[DFT-HSE06] SrLaCoH6 (F-43m), (110) surface, 5.1 Å film (remark: doubtful): ionization potential = 3.04 eV
[MS-B86bl] MgIn2SnO6 (R3), Mg(Sn)⁰ center, 40-atom cell: net spin moment of the cell = 2 μB, largest spin moment on one atom = 0.282 μB
[DFT-PBEsol] InGaB3Sb5 (Cm): density of states within about 0.4 eV of the Fermi level = 0.139 states/eV per atom
[PET-OMat-S (machine-learned potential)] CaLaAuCu (F-43m), Y substituting for Ca, 1 in 8: substitution energy = -0.05 eV
[DFT-PBEsol] US2O9 (P-1), N(O) center (site 1 of 9), 1 in 18: substitution energy = 4.81 eV
[MS1] YNpSb2 (P4/mmm): net magnetic moment = 0.97 μB per atom
[DFT-PBEsol] Mo2Sb3 (C2/m): lowest optical phonon at the zone centre (negative if imaginary) = 78.88 cm⁻¹
[DFT (LDA)] PdAuAl4 (101) surface (P4/mmm), 10.3 Å film: density of states within about 0.2 eV of the Fermi level = 0.392 states/eV per atom
[DFT-PBEsol] Ti5VC3N3 (Pm), P(N) center (next to 5 Ti and 1 V), 1 in 6: substitution energy = 3.46 eV
[DFT-r2SCAN] TaV2C2 (R-3m), Mn(V) center, 1 in 14: density of states within about 0.4 eV of the Fermi level = 0.491 states/eV per atom, spin polarisation near the Fermi level = 5.49 %, net spin moment of the cell = 3.27 μB, largest spin moment on one atom = 2.900 μB
[DFT (LDA)] Zn4SbP3I4 (Cm): volume = 26.9 Å³ per atom
[MACE-MPA-0 (machine-learned potential)] CoIrPd6Zn8 (I4/mmm) (remark: doubtful: it relaxed to a cell whose proportions differ from the given one's by over 8%): bulk modulus = 132 GPa
[HSEsol] ordered Ga0.75Al0.25As0.75Sb0.25 (11-20) surface (R3m), 10.2 Å film: ionization potential = 5.27 eV
[DFT-PBEsol] RhPdO2 delafossite, Rh(Pd)⁰ center, 28-atom cell: density of states within about 0.4 eV of the Fermi level = 0.422 states/eV per atom
[DFT (LDA)] germanium monosulfide, N(S) center in a sheet, 6.25% N (remark: doubtful: a missing or small moment may come from starting with too little spin, or none): work function = 5.89 eV
[BLYP] BaIrPtO6 (P312), V(O)⁰ center, 27-atom cell, from the pure elements (remark: doubtful: it includes the strain energy of another functional's geometry): formation energy = 2.12 eV